Calculated properties

crystal, symmetry, case, method, D(E) averaged from about 0.4 eV below to about 0.4 eV above EF [states/eV per atom], largest local magnetic moment (spin contribution) [μB], total energy per atom referenced to zero strain [meV atom⁻¹], τ [GPa]
Mn₂AuZn, P4/mmm, +1.12% shear deformation between [001] and [110], DFT (PBEsol), 0.610, 3.488, 0.491, 0.973